DFT results

Ga vacancy with added H near the interface of amorphous SiO2 on amorphous InGaZnO4 (model 2), 2.4 Å into the a-InGaZnO4 from interface 1 / DFT-HSE06 (remark: one site in one model; includes a wider rearrangement of the stack; not checked against measurements) / binding energy (positive if bound) relative to a free H atom (charge -2 before and after) 4.82 eV / binding energy (positive if bound) relative to a free H atom (Fermi level at the VBM of amorphous InGaZnO4) 5.56 eV / binding energy (positive if bound) relative to a free H atom (Fermi level at mid-gap of amorphous InGaZnO4) 4.24 eV